DFT results

When RuNi₂Si₆ in No. 71 is calculated with r2SCAN, the density of states N(E) averaged over approximately EF ± 0.2 eV is 0.237 states/eV per atom.
When the (112̄0) face of Au₃AgIn in No. 156 (6.9 Å thick layer) is calculated with r2SCAN, the density of states N(E) averaged over approximately EF ± 0.2 eV is 0.381 states/eV per atom.
When the (112̄0) face of VWCN in No. 160 (9.1 Å thick layer) is calculated with r2SCAN, the density of states N(E) averaged over approximately EF ± 0.2 eV is 0.567 states/eV per atom.
When the (111) face of 3C-Ag (4.8 Å thick layer) is calculated with PBEsol, the density of states N(E) averaged over approximately EF ± 0.2 eV is 0.308 states/eV per atom.
We ran PBE on the (100) face of tetragonal BaFe₂As₂ (5.9 Å thick layer) (remark: doubtful) and found that its density of states N(E) averaged over approximately EF ± 0.2 eV is 1.341 states/eV per atom.
When the (112̄0) face of NbTaC in No. 156 (4.7 Å thick layer) is calculated with PBE, the density of states N(E) averaged over approximately EF ± 0.2 eV is 0.842 states/eV per atom.
When the (010) surface of PtPdGe2 in Pmc21 (6.1 Å film) is calculated with PBEsol, the density of states N(E) averaged over approximately EF ± 0.2 eV is 0.485 states/eV per atom.
When the (101̄0) face of TiCrP in No. 189 (5.5 Å thick layer) is calculated with LDA (remark: doubtful), the density of states N(E) averaged over approximately EF ± 0.2 eV is 0.902 states/eV per atom.
When the (100) face of PdAg₂ in No. 12 (4.2 Å thick layer) is calculated with PBE, the density of states N(E) averaged over approximately EF ± 0.2 eV is 0.429 states/eV per atom.
We ran r2SCAN on the (100) face of ordered Zr₀.₅Ti₀.₅GeSi in No. 5 (8.7 Å thick layer) and found that its density of states N(E) averaged over approximately EF ± 0.2 eV is 0.416 states/eV per atom.
When the (101̄0) face of Zr₂CO in No. 166 (3.8 Å thick layer) is calculated with PBE, the density of states N(E) averaged over approximately EF ± 0.2 eV is 0.587 states/eV per atom.
When the (10-10) surface of 4H-Cu in P63/mmc (8.9 Å film) is calculated with PBE (remark: doubtful: the k-mesh, or the interpolation on it, may be too coarse), the density of states N(E) averaged over approximately EF ± 0.2 eV is 0.350 states/eV per atom.